First-principles data

Li2V8O5N5 (#166) was studied in the learned potential PET-OMATPES, at its own relaxed structure and not DFT's, where its MLIP-optimized volume equals 8.39 Å³ per atom, its formation energy E_f from a purely MLIP-based relaxation equals -1.865 eV/atom and its energy above the hull after geometry optimization with a machine-learning force field alone equals 51 meV per atom.
BaFeSi (#129) was studied in a learned potential, which relaxed it where DFT didn't, where its MLIP-optimized volume equals 26.60 Å³ per atom, its formation energy E_f from a purely MLIP-based relaxation equals -0.251 eV/atom and its energy above the hull after geometry optimization with a machine-learning force field alone equals 101 meV per atom.
CoBeB (#43) was studied in a learned potential, which relaxed it where DFT didn't, where its MLIP-optimized volume equals 7.49 Å³ per atom, its formation energy E_f from a purely MLIP-based relaxation equals -0.190 eV/atom and its energy above the hull after geometry optimization with a machine-learning force field alone equals 95 meV per atom.
Within a learned potential, which relaxed it where DFT didn't, SrC2O2N2 (#1) is found to have a MLIP-optimized volume of 11.83 Å³ per atom, a formation energy E_f from a purely MLIP-based relaxation of -1.305 eV/atom and an energy above the hull after geometry optimization with a machine-learning force field alone of 98 meV per atom.
Zr2VH5 (#44) was studied in the learned potential PET-OMATPES, at its own relaxed structure and not DFT's, where its MLIP-optimized volume equals 8.94 Å³ per atom, its formation energy E_f from a purely MLIP-based relaxation equals -0.459 eV/atom and its energy above the hull after geometry optimization with a machine-learning force field alone equals 69 meV per atom.
Within a learned potential, which relaxed it where DFT didn't, Ba2Ti3O8 (#100) is found to have a MLIP-optimized volume of 16.38 Å³ per atom, a formation energy E_f from a purely MLIP-based relaxation of -3.293 eV/atom and an energy above the hull after geometry optimization with a machine-learning force field alone of 116 meV per atom.
Within a learned potential, which relaxed it where DFT didn't, TiMn2Ru3As3 (#38) is found to have a MLIP-optimized volume of 14.75 Å³ per atom, a formation energy E_f from a purely MLIP-based relaxation of -0.473 eV/atom and an energy above the hull after geometry optimization with a machine-learning force field alone of 23 meV per atom.
Within a learned potential, which relaxed it where DFT didn't, K2Tl8Se5 (#5) is found to have a MLIP-optimized volume of 30.32 Å³ per atom, a formation energy E_f from a purely MLIP-based relaxation of -0.499 eV/atom and an energy above the hull after geometry optimization with a machine-learning force field alone of 31 meV per atom.